First-principles data

PBEsol predicts that a neutral In-on-As antisite (site 5 of 5) in In7GaAs7Sb [Cm] (32 atoms/cell) has a calculated energy gap between occupied and unoccupied states of 0.000 eV.